Calculated properties

Co10As3 [P63/mmc, No. 194]
functional: r2SCAN
weighted surface energy of the Wulff shape: 1.09 J/m²
Wulff area ratio A_{hkl}/A_total for the dominant form: 65 %
degree of flatness of the equilibrium particle shape: 1
degree of elongation of the equilibrium particle shape: 1.63
degree of sphericity of the equilibrium crystal habit: 0.90
energy of formation for a particle 5 nanometres in size: 0.149 eV atom⁻¹